Within DD-r2SCANH with spin-orbit coupling, Cd₃ZnSe₄ in P-43m, #215 is found to have a calculated bandgap of 1.91 eV.
Within r2SCANh, InAl₂N₃ in Cmc2₁, #36 is found to have an ε(0) of 9.4.
Within HSE06 (with r2SCAN's spin-orbit coupling added), Tl2SnTeSe4 in I4/mcm (gap: HSE06, wavelength: 589, thickness: 500) is found to have a calculated band gap including spin-orbit coupling of 0.63 eV and a calculated direct–fundamental bandgap difference ΔEg with spin-orbit coupling (SOC) of 0.00 eV.
Within r²SCAN, Ag₄HgI₆ in Cc, #9 is found to have a net magnetization of 0.00 μB/atom.
Within HSE06 without spin-orbit coupling, averaged at 300 K, over all directions, Cd₂OSe in I-42d, #122 (carriers: holes) is found to have a direction-averaged hole mass mh* from HSE06 without SOC of 1.23 m_e.
LiIn₃Sb₂Te₂ in P-4m2, #115 was studied in r2SCAN+rVV10, where its volume per atom equals 33.6 Å³/atom.
Zr₃TlN in Pm-3m, #221 was studied in r²SCAN, where its volume per atom equals 18.4 Å³/atom.
Within r²SCAN, FeGa₂Al₆ in P-1, #2 (remark: the magnetic order is undecided) is found to have a net magnetization of 0.00 μB/atom.
Pt₂InSb in P-6m2, #187 was studied in r2SCAN+rVV10, where its modulus of elasticity in shear equals 47 GPa and its Young's modulus E equals 126 GPa.
pyrochlore lanthanum hafnate in Fd-3m, #227 was studied in G0W0 with spin-orbit coupling, where its calculated bandgap equals 6.42 eV. As measured, La2Hf2O7 (Fd-3m) has a band gap of 5.6 eV (film, photoconductivity).
Within r²SCAN, Sr₂Ir₂Zn in Immm, #71 (remark: the magnetic order is undecided) is found to have a largest atomic magnetic moment of 0.40 Bohr magnetons, a saturation magnetic polarisation Js of 0.07 T, a Fermi-level spin polarization magnitude of 2 % and a FM stabilisation energy against the most favourable competing order of 1 meV per magnetic atom.
Within r²SCAN, Zr₄Zn₂N in Fd-3m, #227 is found to have a volumetric mass density of 7.03 g/cm^3, an energy above the lowest-energy combination of other phases of 28 meV per atom, a cohesive energy of 5.14 eV atom⁻¹ and a density of states at the Fermi energy of 0.73 per eV per atom.
Within r²SCAN, the (3 0 1) face of Nb₈V in I4/mmm, #139 is found to have a WF of 4.53 eV.
CuIn3P2S2 in Fmm2 was studied in r²SCAN, where its formation energy from the elements equals -0.49 eV atom⁻¹.
Within r²SCAN, MgCdZn₂Te₄ in I-4, #82 (temperature: 300) is found to have a phonon thermal conductivity κph in the direction where it is highest, from the Boltzmann equation with r2SCAN at 300 K of 7.16 W/(m·K), an average lattice thermal conductivity κL at 300 K without isotope scattering (Boltzmann transport equation, r2SCAN) of 7.17 W/(m·K), a fractional four-phonon contribution to the inverse lifetime of heat-carrying phonons at 300 K from Boltzmann transport theory at the r2SCAN level of 18.3 %, a phonon mean-free-path at a normalised accumulated thermal conductivity of 0.5 at 300 K (Peierls–Boltzmann equation, r²SCAN) of 198.9 nm, a BTE-calculated LTC along the a axis at 300 K using r2SCAN of 7.16 W/(m·K) and a BTE-calculated b-direction phonon thermal conductivity κph at 300 K in r2SCAN of 7.16 W/(m·K).
ZnAl₁₀O₁₆ in R3m, #160 (temperature: 300, mass of: Zn, mass: 24.3) was studied in Boltzmann equation in r2SCAN, with Zn's mass set to 24.3, where its r2SCAN Boltzmann-transport lattice thermal conductivity κ_lat at 300 K, averaged over x, y and z, with the mass of one element artificially changed equals 27.41 W/(m·K), its largest principal value of the r2SCAN BTE lattice thermal conductivity tensor at 300 K with the mass of one element artificially altered equals 27.85 W/(m·K), its lowest directional κL at 300 K (r2SCAN, phonon BTE, mass of one element altered) equals 26.54 W/(m·K), its r2SCAN-BTE phonon thermal conductivity anisotropy factor (highest/lowest direction) at 300 K after changing the atomic mass of one element equals 1.05, its direction-averaged κL at 300 K without isotope scattering (r2SCAN phonon BTE, modified atomic mass for one element) equals 27.48 W/(m·K) and its mean phonon Γ/ω at 300 K (r2SCAN BTE, atomic mass of one species altered) equals 0.80 %.